La3Pd4Zn4 (Immm), r2SCAN structure, axes a < b < c; r²SCAN + Boltzmann transport with a constant relaxation time (remark: this method missed its lab check on Hall coefficients for a constant mean free path); ordinary Hall coefficient for B ∥ a and ω$_{cτ}$ ≪ 1 at 295 K (R$_H$ < 0 for electrons): -3.12 ×10⁻¹⁰ m³/C; ordinary Hall effect (OHE) coefficient in a weak b-axis magnetic field at 295 K (negative for electrons): -0.041 ×10⁻¹⁰ m³/C; ordinary Hall resistivity per unit field ρ$_H$/B at 295 K for weak B along c (negative for electron-like conduction): -1.08 ×10⁻¹⁰ m³/C; orientation-averaged normal Hall coefficient at 295 K (low field, negative for n-type conduction): -1.41 ×10⁻¹⁰ m³/C
RhTe (P63/mmc), r2SCAN structure; r²SCAN + spin-orbit coupling + Boltzmann transport with a constant relaxation time (remark: the same calculation in r2SCAN missed its lab check on Hall coefficients for a constant mean free path; the mean Hall coefficient's sign depends on the scattering that is assumed); ordinary Hall coefficient for B ∥ a and ω$_{cτ}$ ≪ 1 at 295 K (R$_H$ < 0 for electrons): 1.00 ×10⁻¹⁰ m³/C; ordinary Hall resistivity per unit field ρ$_H$/B at 295 K for weak B along c (negative for electron-like conduction): -1.42 ×10⁻¹⁰ m³/C; orientation-averaged normal Hall coefficient at 295 K (low field, negative for n-type conduction): 0.194 ×10⁻¹⁰ m³/C
SrHg3 (P63/mmc), r2SCAN structure; r²SCAN + spin-orbit coupling + Boltzmann transport with a constant relaxation time (remark: the same calculation in r2SCAN missed its lab check on Hall coefficients for a constant mean free path; a component's sign depends on the scattering that is assumed); ordinary Hall coefficient for B ∥ a and ω$_{cτ}$ ≪ 1 at 295 K (R$_H$ < 0 for electrons): -3.46 ×10⁻¹⁰ m³/C; ordinary Hall resistivity per unit field ρ$_H$/B at 295 K for weak B along c (negative for electron-like conduction): -0.599 ×10⁻¹⁰ m³/C; orientation-averaged normal Hall coefficient at 295 K (low field, negative for n-type conduction): -2.51 ×10⁻¹⁰ m³/C
B2 ScCd (Pm-3m), r2SCAN structure; LAK + Boltzmann transport with a constant relaxation time (remark: the same calculation in r2SCAN missed its lab check on Hall coefficients for a constant mean free path); ordinary low-field Hall coefficient R$_H$ at 295 K (negative for electrons): 1.52 ×10⁻¹⁰ m³/C
Heusler ScCu2Ga (Fm-3m); RPBE + Boltzmann transport with electron-phonon scattering (remark: the same calculation in r2SCAN missed its lab check on Hall coefficients for a constant mean free path); ordinary low-field Hall coefficient R$_H$ at 295 K (negative for electrons): 0.313 ×10⁻¹⁰ m³/C; μ$_{Hall}$ (T = 295 K, e-ph scattering only): 1.6 cm²/(V s)
cubic Ag$_3$Pt (Pm-3m); PBEsol + Boltzmann transport with electron-phonon scattering (remark: the same calculation in r2SCAN missed its lab check on Hall coefficients for a constant mean free path); ordinary low-field Hall coefficient R$_H$ at 295 K (negative for electrons): -0.794 ×10⁻¹⁰ m³/C; μ$_{Hall}$ (T = 295 K, e-ph scattering only): 29 cm²/(V s)
orthorhombic BRuTa (Pmma), crystal structure from r²SCAN, cell edges b, c, a in order of increasing length; LAK + Boltzmann transport with a constant relaxation time (remark: the same calculation in r2SCAN missed its lab check on Hall coefficients for a constant mean free path; a component's sign depends on the scattering that is assumed; so anisotropic that a polycrystal's value can lie far from the mean); ordinary Hall coefficient for B ∥ a and ω$_{cτ}$ ≪ 1 at 295 K (R$_H$ < 0 for electrons): 0.155 ×10⁻¹⁰ m³/C; ordinary Hall effect (OHE) coefficient in a weak b-axis magnetic field at 295 K (negative for electrons): -8.06 ×10⁻¹⁰ m³/C; ordinary Hall resistivity per unit field ρ$_H$/B at 295 K for weak B along c (negative for electron-like conduction): -1.90 ×10⁻¹⁰ m³/C; orientation-averaged normal Hall coefficient at 295 K (low field, negative for n-type conduction): -3.27 ×10⁻¹⁰ m³/C
tetragonal Au$_2$Ga$_2$Sr (P4/nmm), DFT-r2SCAN optimised crystal structure; r²SCAN + spin-orbit coupling + Boltzmann transport with a constant relaxation time (remark: the same calculation in r2SCAN missed its lab check on Hall coefficients for a constant mean free path; the mean Hall coefficient's sign depends on the scattering that is assumed; so anisotropic that a polycrystal's value can lie far from the mean); ordinary Hall coefficient for B ∥ a and ω$_{cτ}$ ≪ 1 at 295 K (R$_H$ < 0 for electrons): 0.293 ×10⁻¹⁰ m³/C; ordinary Hall resistivity per unit field ρ$_H$/B at 295 K for weak B along c (negative for electron-like conduction): -1.22 ×10⁻¹⁰ m³/C; orientation-averaged normal Hall coefficient at 295 K (low field, negative for n-type conduction): -0.211 ×10⁻¹⁰ m³/C
LiCu2Sn (P63/mmc), r2SCAN structure; PBEsol + Boltzmann transport with a constant relaxation time (remark: the same calculation in r2SCAN missed its lab check on Hall coefficients for a constant mean free path); ordinary Hall coefficient for B ∥ a and ω$_{cτ}$ ≪ 1 at 295 K (R$_H$ < 0 for electrons): 1.63 ×10⁻¹⁰ m³/C; ordinary Hall resistivity per unit field ρ$_H$/B at 295 K for weak B along c (negative for electron-like conduction): 4.11 ×10⁻¹⁰ m³/C; orientation-averaged normal Hall coefficient at 295 K (low field, negative for n-type conduction): 2.46 ×10⁻¹⁰ m³/C
tetragonal Ge$_2$LaPd$_2$ (I4/mmm), DFT-r2SCAN optimised crystal structure; r²SCAN + spin-orbit coupling + Boltzmann transport with a constant mean free path (remark: the same calculation in r2SCAN missed its lab check); ordinary Hall coefficient for B ∥ a and ω$_{cτ}$ ≪ 1 at 295 K (R$_H$ < 0 for electrons): 1.82 ×10⁻¹⁰ m³/C; ordinary Hall resistivity per unit field ρ$_H$/B at 295 K for weak B along c (negative for electron-like conduction): -1.39 ×10⁻¹⁰ m³/C; orientation-averaged normal Hall coefficient at 295 K (low field, negative for n-type conduction): 0.754 ×10⁻¹⁰ m³/C
YPd2Al (P63/mmc), r2SCAN structure; HSE06 + Boltzmann transport with a constant relaxation time (remark: the same calculation in r2SCAN missed its lab check on Hall coefficients for a constant mean free path; the mean Hall coefficient's sign depends on the scattering that is assumed); ordinary Hall coefficient for B ∥ a and ω$_{cτ}$ ≪ 1 at 295 K (R$_H$ < 0 for electrons): 0.107 ×10⁻¹⁰ m³/C; ordinary Hall resistivity per unit field ρ$_H$/B at 295 K for weak B along c (negative for electron-like conduction): 0.303 ×10⁻¹⁰ m³/C; orientation-averaged normal Hall coefficient at 295 K (low field, negative for n-type conduction): 0.172 ×10⁻¹⁰ m³/C
tetragonal Al$_2$BaSi$_2$ (I4/mmm), DFT-r2SCAN optimised crystal structure; HSE06 + Boltzmann transport with a constant relaxation time (remark: the same calculation in r2SCAN missed its lab check on Hall coefficients for a constant mean free path; a component's sign depends on the scattering that is assumed); ordinary Hall coefficient for B ∥ a and ω$_{cτ}$ ≪ 1 at 295 K (R$_H$ < 0 for electrons): 8.88 ×10⁻¹⁰ m³/C; ordinary Hall resistivity per unit field ρ$_H$/B at 295 K for weak B along c (negative for electron-like conduction): -6.91 ×10⁻¹⁰ m³/C; orientation-averaged normal Hall coefficient at 295 K (low field, negative for n-type conduction): 3.62 ×10⁻¹⁰ m³/C